Calculated properties

Formula & Case & Theory & Mean d(O-Mo) of the bonds to the surface [Å] & Mean fragment charge (Bader) for the largest adsorbed piece of a molecule [e] & Δμ$_{z}$ of the cell relative to the uninhibited surface, with z along the outward normal and positive meaning positive end outward [e Å] \\
\hline
bare Mo(110) slab & full inhibitor layer of butylphosphonic acid (bound by BuPO3H2 → PC4H10O3* + ½ H2), 1.54 nm² supercell, coverage of 5.9 molecules/nm² & r2SCAN+rVV10 & 2.26 & -0.73 & 1.85 \\